Simulation summary

compound	symmetry	case	functional	remark	result
YInSe3	P21/m	-	SOGGA	doubtful	mean electronic relative permittivity 7.319; long-wavelength refractive index (mean over directions) 2.705
InAl5N4As2	R3	+0.8% biaxial strain in the (0001) plane	LDA	-	volume 15.6 Å³ per atom
Ag3TaS3Te	R3m	-	PBEsol	-	energy of formation -0.42 eV per atom
BaMgAu2Ga	I-4m2	-	PBEsol	-	lowest optical phonon at the zone centre (negative if imaginary) 58.91 cm⁻¹; resistivity from phonons at 300 K (in the basal plane) 20.90 μΩ cm; resistivity from phonons at 300 K (along c) 44.25 μΩ cm; electron-phonon coupling constant λ 0.470; electrons' mean free path at 300 K 6.089 nm
Cu3Pt	Pmm2	-	HSEsol	-	density of states within about 0.2 eV of the Fermi level 0.234 states/eV per atom; mean Fermi velocity 8.412 10⁵ m/s
BaZrAs2O8	P-3	-	SevenNet-0 (machine-learned potential)	-	bulk modulus 32 GPa
Hf6PtAl2	P-62m	at 6 GPa	PET-MAD-S 1.6 (machine-learned potential)	-	lowest optical phonon at the zone centre (negative if imaginary) 84.93 cm⁻¹
LiK2Rb2F5	C2/m	-	PET-MAD-S 1.6+D3(BJ) (machine-learned potential)	-	volume 17.8 Å³ per atom
Na2CdZrO4	I-4	-	r²SCAN	without LO-TO splitting	top optical phonon 706 cm⁻¹
Co4Ni2AlIn5	I4/mmm	-	LDA	-	density of states within about 0.4 eV of the Fermi level 0.647 states/eV per atom
In5AlSb3As3	P3m1	-	r²SCAN	-	energy of formation -0.30 eV per atom
Mg2PN3	Cmc21	-	r²SCAN+SOC	doubtful: it includes the strain energy of another functional's geometry	energy of formation -1.12 eV per atom